DFT results

r²SCAN predicts that Ba$_2$PdCuP$_2$ (space group P$\bar{6}$m2) has a temperature coefficient of resistance (TCR) at room temperature of 0.37 % per K, a volume resistivity at 77 K of 5.0 μΩ cm, a lowest 8 nm nanowire resistivity among the three axes at room temperature of 35 μΩ cm, a current-weighted carrier mean free path ℓ (300 K) of 11 nm, a transport relaxation time τ$_{tr}$ (Drude model, 300 K) of 14 fs and an electronic thermal conductivity LσT at room temperature (Wiedemann–Franz) of 23 W/m·K. r²SCAN gives MgGa (space group I4$_1$/a) a temperature coefficient of resistance (TCR) at room temperature of 0.35 % per K, a volume resistivity at 77 K of 4.2 μΩ cm, a lowest 8 nm nanowire resistivity among the three axes at room temperature of 38 μΩ cm, a current-weighted carrier mean free path ℓ (300 K) of 7.6 nm, a transport relaxation time τ$_{tr}$ (Drude model, 300 K) of 8.3 fs and an electronic thermal conductivity LσT at room temperature (Wiedemann–Franz) of 31 W/m·K. r²SCAN predicts that B2 MgAg (space group Pm-3m) has a temperature coefficient of resistance (TCR) at room temperature of 0.35 % per K, a volume resistivity at 77 K of 0.72 μΩ cm, a lowest 8 nm nanowire resistivity among the three axes at room temperature of 13 μΩ cm, a current-weighted carrier mean free path ℓ (300 K) of 26 nm, a transport relaxation time τ$_{tr}$ (Drude model, 300 K) of 18 fs and an electronic thermal conductivity LσT at room temperature (Wiedemann–Franz) of 200 W/m·K. r²SCAN gives YRu3B2 (space group P6/mmm) a temperature coefficient of resistance (TCR) at room temperature of 0.37 % per K, a volume resistivity at 77 K of 6.1 μΩ cm, a lowest 8 nm nanowire resistivity among the three axes at room temperature of 29 μΩ cm, a current-weighted carrier mean free path ℓ (300 K) of 3.3 nm, a transport relaxation time τ$_{tr}$ (Drude model, 300 K) of 6.5 fs and an electronic thermal conductivity LσT at room temperature (Wiedemann–Franz) of 20 W/m·K. r²SCAN gives D022 HfAl3 (space group I4/mmm) a temperature coefficient of resistance (TCR) at room temperature of 0.39 % per K, a volume resistivity at 77 K of 1.0 μΩ cm, a lowest 8 nm nanowire resistivity among the three axes at room temperature of 27 μΩ cm, a current-weighted carrier mean free path ℓ (300 K) of 17 nm, a transport relaxation time τ$_{tr}$ (Drude model, 300 K) of 21 fs and an electronic thermal conductivity LσT at room temperature (Wiedemann–Franz) of 77 W/m·K. r²SCAN predicts that ScZr3N4 (space group Pm-3m) has a temperature coefficient of resistance (TCR) at room temperature of 0.45 % per K, a volume resistivity at 77 K of 0.94 μΩ cm, a lowest 8 nm nanowire resistivity among the three axes at room temperature of 20 μΩ cm, a current-weighted carrier mean free path ℓ (300 K) of 6.8 nm, a transport relaxation time τ$_{tr}$ (Drude model, 300 K) of 6.5 fs and an electronic thermal conductivity LσT at room temperature (Wiedemann–Franz) of 58 W/m·K. r²SCAN gives HfPtAl (space group P$\bar{6}$2m) a temperature coefficient of resistance (TCR) at room temperature of 0.35 % per K, a volume resistivity at 77 K of 12 μΩ cm, a lowest 8 nm nanowire resistivity among the three axes at room temperature of 39 μΩ cm, a current-weighted carrier mean free path ℓ (300 K) of 3.1 nm, a transport relaxation time τ$_{tr}$ (Drude model, 300 K) of 6.2 fs and an electronic thermal conductivity LσT at room temperature (Wiedemann–Franz) of 12 W/m·K. r²SCAN gives BaNi$_2$Si$_2$ (space group Cmcm) a temperature coefficient of resistance (TCR) at room temperature of 0.38 % per K, a volume resistivity at 77 K of 3.7 μΩ cm, a lowest 8 nm nanowire resistivity among the three axes at room temperature of 39 μΩ cm, a current-weighted carrier mean free path ℓ (300 K) of 9.7 nm, a transport relaxation time τ$_{tr}$ (Drude model, 300 K) of 18 fs and an electronic thermal conductivity LσT at room temperature (Wiedemann–Franz) of 28 W/m·K. r²SCAN gives rock-salt ScBi (space group Fm-3m) a temperature coefficient of resistance (TCR) at room temperature of 0.36 % per K, a volume resistivity at 77 K of 3.0 μΩ cm, a lowest 8 nm nanowire resistivity among the three axes at room temperature of 69 μΩ cm, a current-weighted carrier mean free path ℓ (300 K) of 29 nm, a transport relaxation time τ$_{tr}$ (Drude model, 300 K) of 41 fs and an electronic thermal conductivity LσT at room temperature (Wiedemann–Franz) of 37 W/m·K. r²SCAN gives Sc$_4$P$_3$Se (space group Cmmm) a temperature coefficient of resistance (TCR) at room temperature of 0.41 % per K, a volume resistivity at 77 K of 1.2 μΩ cm, a lowest 8 nm nanowire resistivity among the three axes at room temperature of 30 μΩ cm, a current-weighted carrier mean free path ℓ (300 K) of 15 nm, a transport relaxation time τ$_{tr}$ (Drude model, 300 K) of 21 fs and an electronic thermal conductivity LσT at room temperature (Wiedemann–Franz) of 50 W/m·K. r²SCAN predicts that La$_2$MgNi$_2$ (space group P4/mbm) has a temperature coefficient of resistance (TCR) at room temperature of 0.34 % per K, a volume resistivity at 77 K of 15 μΩ cm, a lowest 8 nm nanowire resistivity among the three axes at room temperature of 70 μΩ cm, a current-weighted carrier mean free path ℓ (300 K) of 2.8 nm, a transport relaxation time τ$_{tr}$ (Drude model, 300 K) of 6.6 fs and an electronic thermal conductivity LσT at room temperature (Wiedemann–Franz) of 11 W/m·K. r²SCAN gives Y$_4$Pd$_3$Cu (space group Pmm2) a temperature coefficient of resistance (TCR) at room temperature of 0.35 % per K, a volume resistivity at 77 K of 4.2 μΩ cm, a lowest 8 nm nanowire resistivity among the three axes at room temperature of 25 μΩ cm, a current-weighted carrier mean free path ℓ (300 K) of 7.2 nm, a transport relaxation time τ$_{tr}$ (Drude model, 300 K) of 13 fs and an electronic thermal conductivity LσT at room temperature (Wiedemann–Franz) of 34 W/m·K.